Calculated properties

strontium hafnate in Amm2, No. 38, P = 10 GPa | RPBE+SOC (remark: doubtful: it includes the strain energy of another functional's geometry) | ΔH relative to R3m -0.020 meV atom⁻¹
zinc sulphide in F4̄3m, No. 216, P = 12 GPa | GGA-PBEsol | ΔH relative to R3m -1.06 meV atom⁻¹